{"formula": "CuZrLa(001)", "sg": "Cmcm", "case": "4.9 Å film", "xc": "DFT-PBEsol", "electron work function [eV]": 3.16}
{"formula": "MoTaO₄(100)", "sg": "Cmmm", "case": "10.4 Å film", "xc": "BEEF-vdW", "electron work function [eV]": 4.50}
{"formula": "plutonium(III) oxysulfide(112̄0)", "sg": "P3̄m1", "case": "7.6 Å film", "xc": "DFT-PBEsol", "remark": "doubtful", "electron work function [eV]": 2.90}
{"formula": "Mo₃BaTe₃", "case": "(0001)-cut slab, about 11 Å thick", "xc": "HISS", "remark": "doubtful: this k-mesh is coarse for a metal", "electron work function [eV]": 3.23}
{"formula": "AlCu₂Ca", "case": "(112̄0)-cut slab, about 10 Å thick, with Sn for the outermost Al", "xc": "SCAN+rVV10", "electron work function [eV]": 4.11}
{"formula": "AuPtLaSi₂", "case": "(100)-cut slab, about 11 Å thick (on the ordered crystal's own axes), with Cu for the outermost Au", "xc": "HISS+SOC", "electron work function [eV]": 4.09}
{"formula": "GaHf₆Sb₂(101̄0)", "sg": "P6̄2m", "case": "19.4 Å film", "xc": "r2SCAN-L", "electron work function [eV]": 3.83}
{"formula": "PtSbSe(110)", "sg": "Pmn2₁", "case": "9.6 Å film", "xc": "optB88-vdW", "electron work function [eV]": 4.77}
{"formula": "VIn₂O₅(010)", "sg": "Cmcm", "case": "10.7 Å film", "xc": "DFT-r2SCAN", "electron work function [eV]": 4.47}
{"formula": "YNi4Sn6", "sg": "I-42m", "case": "(001) surface, 9.3 Å film", "xc": "DFT (LDA)", "electron work function [eV]": 4.74}
{"formula": "Fe₆Ge₂P(101̄0)", "sg": "P6̄2m", "case": "21.8 Å film", "xc": "DFT-HSE06", "electron work function [eV]": 4.51}
{"formula": "WNb₂CN₂(112̄0)", "sg": "P6̄m2", "case": "8.8 Å film", "xc": "DFT-HSE06", "electron work function [eV]": 4.28}